RbSmGaH₇ in P2/c / r2SCAN meta-GGA (remark: 4f moments left out) / total magnetic moment per atom 0.00 μB per atom
Ti₂Ta₂N₃ in R-3m / r2SCAN meta-GGA / total magnetic moment per atom 0.00 μB per atom
Mn₄HTe₂Br₃ in P3m1 / r²SCAN+rVV10 (remark: the magnetic order is undecided) / total magnetic moment per atom 0.00 μB per atom
Zr3Co in Cmcm / r2SCAN meta-GGA / total magnetic moment per atom 0.00 μB per atom
Co₄Rh₃Pt in Fmm2 / r2SCAN meta-GGA / total magnetic moment per atom 1.33 μB per atom
Mg₅O₃Se₂ in P-42m / r²SCAN+rVV10 / total magnetic moment per atom 0.00 μB per atom
Ta4CrSi3 in I4/mcm / r2SCAN meta-GGA / total magnetic moment per atom 0.00 μB per atom
Ni₃GaAs₃ in Pm / r²SCAN+rVV10 / total magnetic moment per atom 0.00 μB per atom
MnCoIr₂ in I4/mmm / r2SCAN meta-GGA / total magnetic moment per atom 0.02 μB per atom
Ba3Ni2O5 in C2 / r²SCAN+U / total magnetic moment per atom 0.00 μB per atom
La₂CoSb₃ in P2₁/m / r²SCAN+rVV10 (remark: the magnetic order is undecided) / total magnetic moment per atom 0.31 μB per atom
VPdSb₂ in P-3m1 / r²SCAN+rVV10 / total magnetic moment per atom 0.00 μB per atom